DFT results

(101) surface of α-cristobalite SiO2 with a single-silanol density of 4.9 nm⁻², etch step (*O)3SiCl + HF(g) → (*O)2SiClF + *OH (HF breaking the Si-O back bond), in-plane cell area of 1.63 nm² / r2SCAN+rVV10 / vacuum-aligned HOMO level of the starting slab -8.23 eV / lowest unoccupied orbital energy of the initial slab on the absolute vacuum scale -1.58 eV / difference in outward supercell dipole between the transition state and the starting surface (TS minus surface) -0.03 e Å
fluorine-passivated Si(100)-2×1 surface with one fluorine atom on each dimer atom, etch step (*Si)CF3 → *SiF + CF2(g) (CF2 leaving; once the site has reacted with 2 F2; C in place of the reacting Si atom), in-plane cell area of 1.18 nm² / r2SCAN+rVV10 (remark: its k-points omit Γ, so the gap may be too wide) / vacuum-aligned HOMO level of the starting slab -6.85 eV / lowest unoccupied orbital energy of the initial slab on the absolute vacuum scale -5.26 eV